Calculated properties

- ordered AlSe0.5S0.5, 2D slab: DFT (PBEsol) (remark: doubtful) CBM depth below vacuum 4.10 eV
- diamond cubic Si, (110) face, 3.8-Å-thick slab passivated with hydrogen: DFT-LDA CBM depth below vacuum 3.15 eV